DFT (PBEsol) predicts that Al1 Ga5 N6 [Cm, monoclinic] has a hole effective mass m$_{h}$* harmonically averaged over directions of 0.472 m0.

mBJ gives cubic ZrO2 [Fm-3m] (at 10 GPa) a hole effective mass m$_{h}$* harmonically averaged over directions of 0.744 m0.

DFT-LDA gives MgCdS2 [R-3m] (+0.75% biaxial strain in the (0001) plane) a hole effective mass m$_{h}$* harmonically averaged over directions of 0.654 m0, a strain energy of 0.988 meV per atom and an average in-plane stress (tensile positive) of 1.141 GPa.

DFT (PBE) predicts that Mg1 S3 Zn2 [Imm2, orthorhombic] has a hole effective mass m$_{h}$* harmonically averaged over directions of 0.452 m0.